Simulation summary

Compound; Space group; Method; E_f [eV/atom]
Al3NiZr3Ge2; P-62m; r²SCAN; -0.7
CaAgCs2Br5; Cmc21; r²SCAN+rVV10; -1.8
BiBa3As4; Immm; r²SCAN+rVV10; -1.0
Y3IrPdAl2Sn2; Amm2; r²SCAN; -0.9
Zn16Sc2Ge; R3m; r²SCAN; -0.2
GaRu5Hf2Si2; P4/mbm; r²SCAN; -0.8
MnPd5Cu6; Immm; r²SCAN; -0.2
WMg2Li3O6; C2/m; r²SCAN+U; -2.5